{"compound": "atom of hydrogen bound to the Si-terminated (112) face of tetragonal MoSi2 already covered with 14.5 extra silicon atoms per square nanometer", "system": "lateral cell area: 1.24 nm²", "method": "rev-vdW-DF2", "remark": "the layer is metastable", "shortest H-Si distance (adsorbate H, surface Si) [Å]": 1.50}